| crystal | symmetry | system | method | remark | result |
|---|---|---|---|---|---|
| (-201) surface of β (C2/m) Ga2O3 | - | Δμ_H2O = -1.5 eV (vs. the gas-phase H2O molecule, 0 K), most stable termination identified | r2SCAN+rVV10 | this method missed its lab check | surface free energy 1.20 J m-2 |
| silicon carbide | #216 | (100) equi-biaxial tensile straining with free Poisson relaxation perpendicular to the plane | r2SCAN meta-GGA | - | mean in-plane true stress σ∥ (biaxial ε = 0.8%) 3.60 GPa; mean in-plane true stress σ∥ (biaxial ε = 2%) 8.64 GPa; mean in-plane true stress σ∥ (biaxial ε = 4%) 16.2 GPa; mean in-plane true stress σ∥ (biaxial ε = 6%) 22.8 GPa; mean in-plane true stress σ∥ (biaxial ε = 8%) 28.6 GPa; mean in-plane true stress σ∥ (biaxial ε = 10%) 33.7 GPa |
| I in place of one Si atom 0.7 Å below the Si/Ti-terminated TiSi(210) surface | - | axes b < c < a, I relaxes off the site | rev-vdW-DF2 | this method missed its lab check on pure metals | incorporation energy of I in place of Si (I supplied by gaseous HI minus ½ H2, displaced atom going to crystalline Si) -0.05 eV; segregation energy E_seg with respect to the same type of site at a depth of 5.0 Å (negative if this site is favoured) -3.65 eV |
| TiSi2 | Fddd | free-standing 3.09 nm thick (010) film, with a the shortest axis and c the longest, 45 atomic layers, both faces Si-terminated and cut 0.72 Å above the next Ti layer | RPBE on rescaled r2SCAN geometries | this method missed its lab check on elements' work functions | work function Φ 4.34 eV |